First-principles data

crystal  space group  system  theory  result
iron sesquioxide  -  (100)-cut slab, about 10 Å thick, with aluminum in place of the outermost iron  r2SCAN meta-GGA  largest on-site spin moment 4.016 μ_B
SrCdNi6O8  #200  -  PET-OMAD-S (machine-learned potential)  incompressibility 192 GPa